Computed values

HISS run on interstitial O2 in amorphous InGaZnO_x (In:Ga:Zn = 5:1:3), at a site beside a void where it rests at charge 0 as a triplet O2 molecule, with O bonded to Zn at 2.40 Å, In at 2.62 Å, and O bonded to no metal (remark: a learned potential made the glass; not checked against measurements, and a related check on crystals missed; one site in one model) finished: effective correlation energy U = 0.08 eV
DFT-HSE06 run on an interstitial O2 molecule in amorphous In-Zn oxide (In:Zn = 1:5), at a site beside a void where it rests at charge 0 as a triplet O2 molecule, with O bonded to no metal, and O bonded to Zn at 2.34 Å (remark: a learned potential made the glass; not checked against measurements, and a related check on crystals missed; one site in one model; includes a lasting rearrangement of the glass) finished: effective correlation energy U = 1.53 eV
DFT-r2SCAN run on N_O defect in amorphous InGaZnO4, at an O site originally bonded to Ga at 1.88 Å, Zn at 2.06 Å, Ga at 2.15 Å, In at 2.18 Å (remark: a learned potential made the glass; not checked against measurements, and a related check on crystals missed; a single hole may be bound too weakly; one site in one model; may include the glass's own relaxation; includes a lasting rearrangement of the glass) finished: effective correlation energy U = 0.33 eV
DFT-r2SCAN run on interstitial-type H defect near the boundary of non-crystalline ZrO2 on non-crystalline Al2O3, z = 2.7 Å into a-Al2O3 (z = 0 at interface 1), nearest bonded atoms 1 O at q = +1 and 1 Al at q = -1 (remark: one site in one model; the same calculation in HSE06 missed its lab check) finished: effective correlation energy U (charge 0) = -3.09 eV
HISS run on an O vacancy near the interface of SiO2 on 4H-SiC(1-100), 1.2 Å into the amorphous SiO2 from interface 2, at a site bonded to 2 Si (remark: one site in one model; the same calculation in HSE06 missed its lab check) finished: effective correlation energy U (charge +1) = -0.17 eV
DFT-HSE06 run on nitrogen incorporated in place of oxygen in an amorphous oxide of In, Ga and Zn in the atomic ratio 10:1:1, site: O, original coordination: 4 In (2.15, 2.15, 2.21, 2.21 Å) (remark: a learned potential made the glass; not checked against measurements, and a related check on crystals missed; a single hole may be bound too weakly; one site in one model) finished: effective correlation energy U = -0.11 eV
HISS run on Si vacancy near the SiO2/Si(110) interface, site bonded to 1 O + 3 Si, 1.0 Å into Si from interface 1 (remark: one site in one model; includes a wider rearrangement of the stack; not converged with the cell's size; the same calculation in HSE06 missed its lab check) finished: effective correlation energy U (charge +1) = 0.46 eV
HISS run on O vacancy near the amorphous Al2O3/amorphous SiO2 interface, 3-coordinated site (all Al) in amorphous Al2O3, 4.4 Å away from interface 1 (remark: one site in one model; includes a wider rearrangement of the stack; the same calculation in HSE06 missed its lab check) finished: effective correlation energy U (charge 0) = 2.02 eV